First-principles data

Compound & Space group & Theory & Remark & Result \\
\hline
AuK3I2 & #139 & r²SCAN-L & - & hole effective mass mh* harmonically averaged over directions 6.597 m_0 \\
Cd2Pb2S3Te & #6 & r²SCAN+SOC & - & hole effective mass mh* harmonically averaged over directions 0.578 m_0 \\
Ge3Si7 & #119 & GGA-PBEsol & - & hole effective mass mh* harmonically averaged over directions 0.185 m_0; modulus of rigidity (Hill average) 58.15 GPa; VRH-averaged elastic modulus E 142.4 GPa; elastic tensor component C11 171.9 GPa; elastic tensor component C12 30.64 GPa \\
Al3PAsSb & Imm2 & MS0 & - & hole effective mass mh* harmonically averaged over directions 0.291 m_0 \\
Ba4H4ICl3 & #107 & r²SCAN & - & hole effective mass mh* harmonically averaged over directions 1.109 m_0 \\
Zn3Be2S3Se2 & #160 & GGA-PBEsol & - & hole effective mass mh* harmonically averaged over directions 0.446 m_0; modulus of rigidity (Hill average) 39.13 GPa; VRH-averaged elastic modulus E 100.5 GPa; elastic tensor component C11 129.5 GPa; elastic tensor component C12 53.91 GPa \\
Ge2TiCl8 & #12 & LDA & - & hole effective mass mh* harmonically averaged over directions 0.479 m_0 \\
Ba2AuInO4 & P4/mmm & r²SCAN & doubtful: two programs disagree under PBEsol & hole effective mass mh* harmonically averaged over directions 0.859 m_0 \\
BaSnZr2O6 & Imm2 & rSCAN & - & hole effective mass mh* harmonically averaged over directions 1.032 m_0 \\
SrGe4Se2S3 & #71 & r²SCAN+rVV10+SOC & - & hole effective mass mh* harmonically averaged over directions 0.096 m_0 \\
AlIn5P6 & #115 & LDA & - & hole effective mass mh* harmonically averaged over directions 0.157 m_0 \\
TaAlCa2O6 & #148 & r²SCAN+D3(BJ)-ATM & doubtful & hole effective mass mh* harmonically averaged over directions 2.862 m_0 \\
LuCs3BrCl5 & #1 & PBEsol+D3 & doubtful & hole effective mass mh* harmonically averaged over directions 3.518 m_0 \\
Zn2CdMgTe4 & #38 & r²SCAN+D3(BJ) & - & hole effective mass mh* harmonically averaged over directions 0.283 m_0 \\
Bi2Ca3Ba2O2 & #115 & WC & - & hole effective mass mh* harmonically averaged over directions 0.192 m_0; Γ-point frequency of the computational cell's topmost phonon branch 426.3 cm⁻¹ \\
CdLaAsO & #129 & r²SCAN+rVV10 & - & hole effective mass mh* harmonically averaged over directions 0.350 m_0 \\